{"compound": "Pd₂₃Ba₁₂B", "space_group": "No. 156", "method": "r2SCAN", "crystal density [g/cm^3]": 8.60, "decomposition energy (negative if stable) [meV/atom]": 33, "cohesive energy (E_coh) [eV per atom]": 4.07, "total DOS at the Fermi energy [per eV per atom]": 0.19}
{"compound": "InGaN2", "space_group": "P-4m2", "method": "r2SCAN", "compression modulus [GPa]": 164}
{"compound": "LaCoSi", "space_group": "P4/nmm", "method": "r2SCAN", "formation energy [eV per atom]": -0.64}
{"compound": "GaTaSb", "space_group": "No. 129", "method": "PBEsol", "G [GPa]": 89, "E [GPa]": 220}
{"compound": "Ta₁₆Al₇BeO₄₈", "space_group": "No. 65", "method": "r2SCAN", "V/N [Å³ per atom]": 10.7}
{"compound": "MoVC₂", "space_group": "No. 194", "method": "r2SCAN", "crystal density [g/cm^3]": 7.16, "decomposition energy (negative if stable) [meV/atom]": 162, "cohesive energy (E_coh) [eV per atom]": 6.60, "total DOS at the Fermi energy [per eV per atom]": 0.25}
{"compound": "GdK₅O₄", "space_group": "No. 59", "method": "r2SCAN+rVV10", "remark": "the magnetic order is undecided", "net spin moment [μ_B/atom]": 0.70}
{"compound": "In₅Zn₃LiTe₂Se₉", "space_group": "No. 5", "method": "HSE06", "calculated band gap [eV]": 1.71}
{"compound": "YSe₂H", "space_group": "No. 31", "method": "r2SCAN", "crystal density [g/cm^3]": 4.35, "decomposition energy (negative if stable) [meV/atom]": 34, "cohesive energy (E_coh) [eV per atom]": 4.23}
{"compound": "Au₂Y₂TbAs₄", "space_group": "No. 12", "system": "neutral Va_Tb center, Tb-rich", "method": "r2SCAN", "energy of formation [eV]": 6.19}
{"compound": "Ta₂CrAlO₈(010)", "space_group": "No. 35", "method": "r2SCAN", "valence band maximum below the vacuum level [eV]": 6.53}
{"compound": "Ag₃SBr (silver sulfide bromide)", "space_group": "No. 63", "method": "r2SCANh", "V/N [Å³ per atom]": 22.6}
{"compound": "InCsS₂", "space_group": "No. 5", "method": "r2SCAN+rVV10", "crystal density [g/cm^3]": 4.17, "decomposition energy (negative if stable) [meV/atom]": 19, "cohesive energy (E_coh) [eV per atom]": 3.59}
{"compound": "Ga₅Y₄Ba", "space_group": "No. 63", "method": "r2SCAN+rVV10", "crystal density [g/cm^3]": 5.25, "decomposition energy (negative if stable) [meV/atom]": 52, "cohesive energy (E_coh) [eV per atom]": 4.14, "total DOS at the Fermi energy [per eV per atom]": 0.52}
{"compound": "GeSi8", "space_group": "I41/amd", "method": "HSE06", "calculated minimum vertical gap between the valence and conduction bands [eV]": 1.10, "calculated E_g^SOC [eV]": 1.07}
{"compound": "Al₃LiNa₆Ge₂O₁₂(010)", "space_group": "No. 7", "method": "r2SCAN", "surface energy [J m⁻²]": 1.15}